Computed values

orthorhombic HfPd₄Zn₃ (Pmma, no. 51) by r²SCAN → bare plasma frequency ωpl 3.93 eV, root-mean-square Fermi velocity 5.68 ×10⁵ m/s, bulk resistivity × electron mean free path 19.5 ×10⁻¹⁶ Ω m², lowest plasma frequency ωp 2.58 eV, highest plasma frequency ωp in any direction 4.48 eV, product of bulk resistivity and mean free path (ρ0λ) along the optimal axis 15.5 ×10⁻¹⁶ Ω m²
monoclinic BaAsN (C2/m, no. 12) by r2SCAN+rVV10 → bare plasma frequency ωpl 3.18 eV, root-mean-square Fermi velocity 4.49 ×10⁵ m/s, bulk resistivity × electron mean free path 26.6 ×10⁻¹⁶ Ω m², lowest plasma frequency ωp 1.14 eV, highest plasma frequency ωp in any direction 3.95 eV, product of bulk resistivity and mean free path (ρ0λ) along the optimal axis 17.4 ×10⁻¹⁶ Ω m²
tetragonal CoGe₄ (I4/mmm, no. 139) by r²SCAN → bare plasma frequency ωpl 5.17 eV, root-mean-square Fermi velocity 6.90 ×10⁵ m/s, bulk resistivity × electron mean free path 13.5 ×10⁻¹⁶ Ω m², lowest plasma frequency ωp 4.32 eV, highest plasma frequency ωp in any direction 5.55 eV, product of bulk resistivity and mean free path (ρ0λ) along the optimal axis 12.7 ×10⁻¹⁶ Ω m²
tetragonal Sc₃S₄ (I4/mmm, no. 139) by r²SCAN → bare plasma frequency ωpl 3.65 eV, root-mean-square Fermi velocity 6.17 ×10⁵ m/s, bulk resistivity × electron mean free path 23.1 ×10⁻¹⁶ Ω m², lowest plasma frequency ωp 3.14 eV, highest plasma frequency ωp in any direction 3.88 eV, product of bulk resistivity and mean free path (ρ0λ) along the optimal axis 21.3 ×10⁻¹⁶ Ω m²
orthorhombic TiNi₂Cu₂ (Immm, no. 71) by r²SCAN → bare plasma frequency ωpl 4.21 eV, root-mean-square Fermi velocity 3.69 ×10⁵ m/s, bulk resistivity × electron mean free path 11.5 ×10⁻¹⁶ Ω m², lowest plasma frequency ωp 3.68 eV, highest plasma frequency ωp in any direction 4.58 eV, product of bulk resistivity and mean free path (ρ0λ) along the optimal axis 11.0 ×10⁻¹⁶ Ω m²
orthorhombic La₂Pd₃Si (Fmmm, no. 69) by r²SCAN → bare plasma frequency ωpl 2.59 eV, root-mean-square Fermi velocity 3.06 ×10⁵ m/s, bulk resistivity × electron mean free path 25.7 ×10⁻¹⁶ Ω m², lowest plasma frequency ωp 1.90 eV, highest plasma frequency ωp in any direction 3.01 eV, product of bulk resistivity and mean free path (ρ0λ) along the optimal axis 20.9 ×10⁻¹⁶ Ω m²
tetragonal La₄Cu (I4/m, no. 87) by r²SCAN → bare plasma frequency ωpl 3.03 eV, root-mean-square Fermi velocity 3.39 ×10⁵ m/s, bulk resistivity × electron mean free path 19.3 ×10⁻¹⁶ Ω m², lowest plasma frequency ωp 3.00 eV, highest plasma frequency ωp in any direction 3.08 eV, product of bulk resistivity and mean free path (ρ0λ) along the optimal axis 18.7 ×10⁻¹⁶ Ω m²
tetragonal LaRu₂Al₂B (P4/mmm, no. 123) by r²SCAN → bare plasma frequency ωpl 3.08 eV, root-mean-square Fermi velocity 4.40 ×10⁵ m/s, bulk resistivity × electron mean free path 24.1 ×10⁻¹⁶ Ω m², lowest plasma frequency ωp 2.77 eV, highest plasma frequency ωp in any direction 3.63 eV, product of bulk resistivity and mean free path (ρ0λ) along the optimal axis 19.4 ×10⁻¹⁶ Ω m²